First-principles data

* diamond cubic Si, Y interstitial defect (Y_i), charge 0, spin 3/2, about Td symmetry, nucleus: Si with 4 Si at 2.30 to 2.50 Å and 1 Y at 2.57 Å, 2.57 Å from the atom with the most spin, mean of 4 alike: r2SCAN on HSE06 geometries (remark: the ground state is unsure; probably depends on the cell's size) net spin on the atom (in its Voronoi cell) 0.058 electrons